Computed values

Q: What does transition-state theory on optB88-vdW//r2SCAN+rVV10 give for the reaction Ru(acac)3 → C15H20O6Ru* + H* (by C-H scission; Ru(acac)3 = tris(acetylacetonato)ruthenium) at a full inhibitor layer of aniline (bound by aniline → C6H6N* + ½ H2; 1.9 per nm²) on clean Ru(0001) (1.57 nm² supercell, gas pressure 10 Pa) (remark: not checked against measurements; from a constrained structure, not a true saddle; the top may be a constrained point on the way into the layer; with estimated vibrations)?
A: The log10 of the rate constant of the reaction from the adsorbed state in s⁻¹ (250 °C) is 6.3, the log10 of the reverse rate constant in s⁻¹ (250 °C) is 6.3 and the log10 of the reaction probability per collision (250 °C) is -2.2.

Q: What does transition-state theory on rev-vdW-DF2//r2SCAN+rVV10 give for tricarbonyl(trimethylenemethane)ruthenium adsorbed on a full inhibitor layer of hexafluoroacetylacetone (enol) (bound by Hhfac → C5HO2F6* + ½ H2; 2.7 per nm²), less one molecule per cell, on bare Cu(111) (1.48 nm² cell, gas at 10 Pa) (remark: not checked against measurements; the inhibitors move aside, over an unknown barrier; with estimated vibrations)?
A: The log10 of the equilibrium fractional coverage by the intact molecule, ignoring reactions (250 °C) is -8.6.

Q: What does r2SCAN+rVV10 give for the reaction MoF6 → MoF5* + F* at a full inhibitor layer of aniline (bound by aniline → C6H6N* + ½ H2; 2.7 per nm²) on clean W(110) (1.48 nm² periodic slab model) (remark: not checked against measurements; from a constrained structure, not a true saddle)?
A: The transition-state energy (relative to the separated reactants) is -2.13 eV, the activation barrier (from the adsorbed state) is 0.41 eV and the shift of the transition-state energy by the inhibitor (inhibited less uninhibited surface, each at its best site) is 1.11 eV.

Task: estimate the transition-state theory on rev-vdW-DF2//r2SCAN+rVV10 result for the reaction C4H10N* → C4H9N + H* at a full inhibitor layer of butylamine (bound by BuNH2 → C4H10N* + ½ H2; 5.6 per nm²) on TiN(100) (clean surface) (1.78 nm² periodic slab model) (remark: r2SCAN+rVV10 missed its lab check on layers' densities and losses).
Answer: Arrhenius activation energy of the forward reaction (250 °C) 0.96 eV, log10 of the rate constant of the forward reaction in s⁻¹ (250 °C) 3.4, log10 of the reverse rate constant in s⁻¹ (250 °C) 12.4, Arrhenius activation energy of desorption of the gaseous product (250 °C) 1.04 eV and log10 of the rate constant of desorption of the gaseous product in s⁻¹ (250 °C) 8.5

Task: estimate the optB88-vdW//r2SCAN+rVV10 result for the reaction [C6H6N]* + MoCl5 → Cl* + [C6H6N]MoCl4 at a full inhibitor layer of aniline (bound by aniline + OH* → C6H6N* + H2O; 4.6 per nm²) on monoclinic HfO2(-111) hydroxylated to 2.3 OH/nm² at terminal sites and 2.3 OH/nm² at bridging sites (1.31 nm² periodic slab model) (remark: not checked against measurements).
Answer: reaction energy (from the separated reactants to the adsorbed products) -1.46 eV and reaction energy (from the separated reactants to the separated products) -0.51 eV

Task: estimate the transition-state theory on r2SCAN+rVV10 result for the reaction Hf(NEtMe)4 → Hf(NEtMe)3* + NEtMe* (opening one of the surface's Si-N bonds; Hf(NEtMe)4 = tetrakis(ethylmethylamido)hafnium) on amorphous Si3N4 with 4.3 F and 4.3 NH per nm² (1.16 nm² cell, gas at 10 Pa) (remark: this method missed its lab check on sticking probabilities; a higher saddle may lie on the way; a lower path may exist; crowded by its periodic images; its edge-sharing tetrahedra may be unusually reactive; one patch of a glass that a learned potential made; the slab has a lower form).
Answer: log10 of the prefactor of the reaction from the adsorbed state in s⁻¹ (250 °C) 12.4

Q: What does r2SCAN+rVV10 give for H2 adsorbed on wurtzite CoO(0001) with 5.7 bridging OH per nm² (a model of cobalt's native oxide), carrying the product of MoO2Cl2 → MoO2Cl* + Cl* (1.40 nm² periodic slab model)?
A: The change in the cell's dipole moment on adsorption (positive if its positive end points outward) is 0.45 e Å, the zero-point correction to the adsorption energy is 0.05 eV and the harmonic entropy of adsorption (250 °C, 1 bar) is -73 J/(mol K).

Task: estimate the r2SCAN+rVV10 result for the reaction N-H* + MoCl5 → N-MoCl4* + HCl on Si(100)-2×1 fully covered by H–Si–Si–NH2 dimers with the same orientation along the row (1.18 nm² periodic slab model) (remark: other bonds change too).
Answer: length of the new Mo-N bond in the product 1.90 Å

Q: What does r2SCAN+rVV10 give for HfCl4 adsorbed on a full inhibitor layer of phenylphosphonic acid (bound by PhPO3H2 + OH* → PC6H6O3* + H2O; 3.4 per nm²), less one molecule per cell, on OH-terminated amorphous SiO2 (4.1 OH nm⁻²) (1.45 nm² periodic slab model) (remark: one patch of a glass that a learned potential made; the slab has a lower form)?
A: The shortest distance from the molecule's Hf to an inhibitor's O is 2.10 Å, the height of the precursor's Hf above the undisturbed layer's top heavy atom is -1.5 Å and the net Bader charge of the adsorbed molecule is -0.08 e.

Task: estimate the transition-state theory on rev-vdW-DF2//r2SCAN+rVV10 result for the reaction Mo(cht)(CO)3 → Mo(cht)(CO)2* + CO* (Mo(cht)(CO)3 = tricarbonyl(cycloheptatriene)molybdenum) at a full inhibitor layer of acetic acid (bound by AcOH → C2H3O* + O* + ½ H2; 3.9 per nm²), less one molecule per cell, on clean Mo(110) (1.54 nm² supercell, gas pressure 10 Pa) (remark: not checked against measurements; a higher saddle may lie on the way; the product can fall back, so it assumes a further step that takes 1 s; with estimated vibrations).
Answer: log10 of the net rate per site in s⁻¹, ignoring competing reactions (150 °C) 0.6, log10 of the net rate per site in s⁻¹, ignoring competing reactions (250 °C) -1.3 and log10 of the net rate per site in s⁻¹, ignoring competing reactions (350 °C) -3.8

Q: What does transition-state theory on r2SCAN+rVV10 give for the reaction MoO2Cl2 → MoO2Cl* + Cl* on hydroxylated (0001) face of hexagonal La2O3 at an areal OH density of 10.0 nm⁻² (1.20 nm² supercell, gas pressure 10 Pa) (remark: this method missed its lab check on sticking probabilities; a higher saddle may lie on the way; an unconfirmed saddle; other bonds change too; the product is barely a minimum; the slab has a lower form; the surface has many forms, and lower ones may exist; with estimated vibrations)?
A: The log10 of the reverse rate constant in s⁻¹ (250 °C) is 12.4.